DFT (r2SCAN) predicts that the recoil ejection of MoCl from the surface of Cl-substituted monolayer MoS2 (1.4 Cl per nm² on S sites) (outward normal recoil on the MoCl moiety as a whole, bridging ligands shared with neighbours included, surface coordination 5 Mo-S/2 Cl-Mo, Mo 1.77 Å down from the highest atom, 1.40 nm² surface cell, 0 K) has a mean length of its Mo-S bonds to the surface (before the kick) of 2.40 Å, a mean length of its Cl-Mo bonds to the surface (before the kick) of 2.60 Å, a Mo-Cl bond length within the group (before the kick) of 2.51 Å, a total Bader charge of the group (before the kick) of 0.61 e, a Bader charge of the kicked Mo (before the kick) of 1.11 e and a mean Bader charge of the Mo bonded to it (before the kick) of 1.10 e.